Crystal  System  Functional  Remark  e²qQ/h of ²⁷Al [MHz]
AlN  Ta$_\text{Al}$ defect, charge -1, spin 3/2, about Cs symmetry, nucleus: Al with 4 N at 1.85 to 1.91 Å, 5.25 Å from the atom with the most spin  PBEsol on HSE06 geometries  sensitive to the k-mesh; the sign means little, as η is near 1  2.58